When C4H14Br4N2Pb in #2 is calculated with r2SCAN+rVV10, the elastic tensor component C44 is 9.1 GPa, the elastic tensor component C55 is 5.5 GPa, the elastic tensor component C66 is 9.8 GPa, the elastic tensor component C14 is 2.6 GPa, the elastic tensor component C15 is 1.0 GPa and the elastic tensor component C16 is 0.0 GPa.
When Mg2Ir2Ge in #127 is calculated with r2SCAN meta-GGA, the occupation n_5d per Ir atom is 8.4, the Ir 5d-band center vs. E_F (occupied states) is -3.46 eV, the occupation n_4s per Ge atom is 1.5, the Ge 4s-band center vs. E_F (occupied states) is -10.43 eV, the occupation n_4p per Ge atom is 3.1 and the Ge 4p-band center vs. E_F (occupied states) is -4.96 eV.
When FeI2Br in #44 is calculated with r2SCAN+U+rVV10, the modulus of the Fe atomic spin moment with SO coupling is 3.76 Bohr magnetons, the modulus of the I atomic spin moment with SO coupling is 0.21 Bohr magnetons and the modulus of the Br atomic spin moment with SO coupling is 0.16 Bohr magnetons.
We ran r2SCAN meta-GGA on Ti2FeAu in P4/mmm and found that its Ti 3d projected DOS at the Fermi level (states/eV per Ti atom) is 0.86, its Fe 3d projected DOS at the Fermi level (states/eV per Fe atom) is 0.38 and its Au 5d projected DOS at the Fermi level (states/eV per Au atom) is 0.15.
When Cs2LaNpSe4 in #164 is calculated with r2SCAN+rVV10, the volume is 34.8 A^3/atom.
We ran r2SCAN meta-GGA on Sr2AgF6 in #64 and found that its shear modulus μ is 30.0 GPa, its modulus of elasticity is 78.4 GPa, its Poisson's ratio σ is 0.31, its mass per unit volume is 4.67 g/cm³, its bulk modulus is 67.7 GPa and its A_U is 0.04.
We ran r2SCAN+U on BaSr7CoFe7O24 in #160 and found that its occupation n_5p per Ba atom is 5.9, its Ba 5p-band center vs. E_F (occupied states) is -10.20 eV, its occupation n_3d per Co atom is 6.7, its Co 3d-band center vs. E_F (occupied states) is -5.28 eV, its occupation n_3d per Fe atom is 5.6 and its Fe 3d-band center vs. E_F (occupied states) is -6.01 eV.
When Mn3Se2S4 in P3m1 is calculated with r2SCAN+rVV10, the N(E_F) is 0.16 per eV per atom.